At the r²SCAN+rVV10 level, the ligand transfer F* + SiCl2(CH3)2 → Cl* + SiFCl(CH3)2, which hands Cl to a top Al atom (originally bonded to 2 O and 2 F) on amorphous Al2O3 with 7.2 F per nm² (1.11 nm² cell) (remark: one patch of a glass that a learned potential made; the surface is metastable, as it has a lower form) shows a new Cl–Al bond length in the product of 2.08 Å.

At the r²SCAN+rVV10 level, the ligand transfer F* + SiHCl(CH3)2 → Cl* + SiHF(CH3)2, which hands Cl to a top Al atom (originally bonded to 6 F) on α-AlF₃(011̄2), six-coordinated site (surface unit cell of 1.92 nm²) shows a new Cl–Al bond length in the product of 2.14 Å.